Within DFT-r2SCAN, Mg3Ga8As10 (space group P3m1) is found to have a net magnetic moment of 0.00 μB per atom.
Zn2InO2(BO3) (space group Pbam) was studied in DFT-HSE06, where its computed least direct gap equals 3.98 eV.
BaLa7Zr6N14 (space group R-3) was studied in DFT-r2SCAN, where its volume equals 15.3 Å³ per atom.
GdAg4Cu4In3Ga4Se16 (space group P-4) was studied in r2SCAN+rVV10, where its formation energy equals -0.60 eV per atom.
The (011) surface of Cs12Ag5BiCuV5Te24 (space group P1) was studied in r2SCAN+rVV10, where its surface energy equals 0.23 J/m².
The (100) facet of SrCa2Ru2O7 (space group Cmc21) was studied in DFT-r2SCAN, where its adsorption energy of whole H2O in r2SCAN equals -1.07 eV.
BeNiAl4O8 (space group R-3m) was studied in r2SCAN+U, where its net magnetic moment equals 0.00 μB per atom.
Within DFT-r2SCAN, the (011) facet of Mg2HgAs2 (space group Ibca) is found to have a surface energy of 0.53 J/m².
V2Hg2C (space group P-3m1) was studied in DFT-r2SCAN, where its formation energy equals -0.27 eV per atom.
Ba5Sr2O5(O2)2 (space group I4/mmm) was studied in HSEsol (remark: without LO-TO splitting), where its highest zone-center phonon frequency equals 1025 cm⁻¹.
Within DFT-r2SCAN, Sc2Mg3Si3 (space group P63/mcm) is found to have a formation energy of -0.42 eV per atom.
Within DFT-HSE06, Mg15Zn4O19 (space group R-3) is found to have a computed least direct gap of 5.25 eV, a density of 4.33 g/cm³ and an energy above competing phases of 25 meV/atom.
Within DFT-r2SCAN, the (211) facet of SiTe2 (space group I-43m) (remark: perhaps lowered by a distortion) is found to have a surface energy of 0.26 J/m².
The (111) facet of Co7Al (space group Fm-3m) was studied in DFT-r2SCAN, where its surface energy equals 2.33 J/m².
ScVFe2 (space group Fm-3m) was studied in DFT-r2SCAN, where its density equals 5.98 g/cm³, its energy above competing phases equals 180 meV/atom, its cohesive energy equals 4.46 eV/atom and its states at Fermi level equals 0.92 per eV per atom.
claudetite As2O3 was studied in DFT-r2SCAN, where its formation energy equals -1.26 eV per atom. Experimentally, it has a formation enthalpy of -313 kcal/mol for As4O6 (monoclinic, 298 K).